DFT results

| Compound | Space group | Method | Remark | mh* (harmonic average over directions) [m_0] |
|---|---|---|---|---|
| CO2 (carbon dioxide) | C2/m | HSE06 | doubtful | 1.888 |